Compound & Space group & Functional & Result \\
\hline
Mg4Ir2GeSi & P-6m2 & DFT (r2SCAN) & n(Si 3p) per atom summed over filled states 3.4; mean energy of the filled silicon 3p states measured from the Fermi level -3.66 eV \\
Sc2Ni2Cu & P4/mbm & DFT (r2SCAN) & n(Sc 3d) per atom summed over filled states 1.9; mean energy of the filled scandium 3d states measured from the Fermi level -2.32 eV; n(Ni 3d) per atom summed over filled states 8.9; mean energy of the filled nickel 3d states measured from the Fermi level -2.11 eV; n(Cu 3d) per atom summed over filled states 9.7; mean energy of the filled copper 3d states measured from the Fermi level -2.98 eV \\
Ga4La2PdRh3 & P-4m2 & DFT (r2SCAN) & n(Pd 4d) per atom summed over filled states 9.2; mean energy of the filled palladium 4d states measured from the Fermi level -3.71 eV; n(Ga 4s) per atom summed over filled states 1.1; mean energy of the filled gallium 4s states measured from the Fermi level -6.82 eV; n(Ga 4p) per atom summed over filled states 2.0; mean energy of the filled gallium 4p states measured from the Fermi level -2.94 eV \\
As2ScTi2Zr & I4mm & DFT (r2SCAN) & n(As 4s) per atom summed over filled states 1.5; mean energy of the filled arsenic 4s states measured from the Fermi level -11.92 eV; n(As 4p) per atom summed over filled states 3.9; mean energy of the filled arsenic 4p states measured from the Fermi level -4.04 eV \\
LaRbS4Ti & P21/m & r2SCAN+rVV10 & n(Rb 4p) per atom summed over filled states 6.0; barycentre of the filled part of the Rb 4p band referenced to the valence band edge Ev -9.72 eV; n(La 5d) per atom summed over filled states 1.7; n(La 4f) per atom summed over filled states 0.2; barycentre of the filled part of the La 4f band referenced to the valence band edge Ev -1.19 eV; n(Ti 3d) per atom summed over filled states 2.7 \\
AlFe2Ni & Immm & DFT (r2SCAN) & n(Fe 3d) per atom summed over filled states 6.7; mean energy of the filled iron 3d states measured from the Fermi level -2.71 eV; n(Ni 3d) per atom summed over filled states 8.9; mean energy of the filled nickel 3d states measured from the Fermi level -2.44 eV; n(Al 3p) per atom summed over filled states 2.6; mean energy of the filled aluminum 3p states measured from the Fermi level -4.04 eV \\
In3La3Y2 & Immm & DFT (r2SCAN) & n(La 5d) per atom summed over filled states 2.2; mean energy of the filled lanthanum 5d states measured from the Fermi level -1.49 eV; n(La 4f) per atom summed over filled states 0.1; mean energy of the filled lanthanum 4f states measured from the Fermi level -0.87 eV; n(Y 4d) per atom summed over filled states 2.0; mean energy of the filled yttrium 4d states measured from the Fermi level -0.94 eV \\
AlRu2Sc2 & Immm & DFT (r2SCAN) & n(Sc 3d) per atom summed over filled states 1.7; mean energy of the filled scandium 3d states measured from the Fermi level -2.04 eV; n(Ru 4d) per atom summed over filled states 7.6; mean energy of the filled ruthenium 4d states measured from the Fermi level -2.15 eV; n(Al 3p) per atom summed over filled states 2.2; mean energy of the filled aluminum 3p states measured from the Fermi level -2.95 eV \\